Simulation summary

When V_C near the polar-face nitrided SiO2–4H-SiC interface (3.2 Å into the 4H-SiC from interface 2, the C face, (000-1), of 4H-SiC against nitrided SiO2, at a site bonded to 4 Si) is calculated with HISS (remark: one site in one model; includes a wider rearrangement of the stack; involves a charge that breaks a bond of the interface's own; the same calculation in HSE06 missed its lab check), the (-1/-2) charge transition level above the VBM of 4H-SiC is 3.58 eV.